DFT results

Calculations on the etch step (*Si)2CF2 + HF(g) → (*Si)CHF2 + *SiF (HF breaking the C-Si back bond; once the site has reacted with 1 F2; C in place of the reacting Si atom) on F-terminated Si(100)-(2×1) (one F per dimer atom) (lateral cell size: 1.18 nm²) with r2SCAN+rVV10 yield a change in the cell's outward dipole (at the transition state, from the surface before the step) of -0.07 e Å, a Hirshfeld charge of the reacting Si atom (at the transition state) of 0.14 e, a Hirshfeld charge of the reacting C atom (at the transition state) of 0.04 e, a Hirshfeld charge of the reacting F atom (at the transition state) of -0.16 e, a Hirshfeld charge of the reacting H atom (at the transition state) of 0.05 e and a change in the cell's outward dipole (with the products adsorbed, from the surface before the step) of -0.05 e Å.

With r2SCAN+rVV10, we obtain for the etch step (*O)3Ge(OH) + HF(g) + H2O(g) → (*O)3GeF + H2O(g) + H2O(g) (HF replacing OH, with H2O as the proton's relay; Ge in place of the reacting Si atom) on α-cristobalite SiO2(101) with 4.9 single silanols per nm² (1.63 nm² cell) a change in the cell's outward dipole (after the step, with any gaseous product gone, from the surface before the step) of 0.00 e Å.